DFT results

[DFT (PBEsol)] tetragonal SrMoS₄ (space group I4₁/a, tetragonal): elastic constant C13 = 29.52 GPa, elastic constant C33 = 50.23 GPa, elastic constant C44 = 12.31 GPa, Poisson's ratio (Voigt–Reuss–Hill average) = 0.375, polycrystalline longitudinal sound velocity = 3.890 km s⁻¹, speed of sound (shear waves, polycrystal) = 1.738 km s⁻¹
[DFT (PBEsol)] trigonal NaGe₂ (space group P3̄m1, trigonal): elastic constant C13 = 15.89 GPa, elastic constant C33 = 34.01 GPa, elastic constant C44 = 9.69 GPa, Poisson's ratio (Voigt–Reuss–Hill average) = 0.282, polycrystalline longitudinal sound velocity = 3.755 km s⁻¹, speed of sound (shear waves, polycrystal) = 2.068 km s⁻¹